Calculated properties

1. amorphous InGaZnO4, O atom (neighbours Ga at 1.77 Å (which has 3 O), Ga at 1.88 Å (5 O), Zn at 2.00 Å (4 O); 3.02 Å from the defect) at an O vacancy (charge +1; the missing O was bonded to 2 Ga and 1 Zn; nearest metals Ga at 1.8 Å, Ga at 1.8 Å, Zn at 2.4 Å, Ga at 3.9 Å and In at 3.9 Å): LAK on r2SCAN geometries (remark: not checked against measurements; a learned potential made the glass; this form is never the stable one in HSE06) contact hyperfine parameter for O-17 -29.5 MHz, smallest-magnitude principal value of the ¹⁷O hyperfine tensor -16.7 MHz, oxygen-17 principal hyperfine parameter A of intermediate magnitude -17.4 MHz, principal ¹⁷O hyperfine coupling constant of largest magnitude -54.5 MHz